a-InGaO (In:Ga = 2:1), In atom (bonded to 6 O; 3.89 Å from the defect) at an O vacancy holding one H (charge +1; as H on metal; the missing O was bonded to 2 In and 2 Ga; nearest metals Ga at 2.0 Å, In at 2.0 Å, In at 2.2 Å, Ga at 2.5 Å and Ga at 3.7 Å) / LAK on r²SCAN geometries (remark: such values missed their lab check, which had only other elements; a learned potential made the glass) / quadrupole coupling C_Q of ¹¹⁵In -151 MHz
a-InZnO (In:Zn = 5:1), In atom (bonded to 5 O; 3.85 Å from the defect) at interstitial H (charge -1; as H on metal; nearest metals In at 1.7 Å, In at 1.8 Å, In at 2.7 Å, Zn at 3.4 Å and Zn at 3.6 Å) / HSE06 on r²SCAN geometries (remark: such values missed their lab check, which had only other elements; a learned potential made the glass; usually not the lowest form at this charge) / quadrupole coupling C_Q of ¹¹⁵In -191 MHz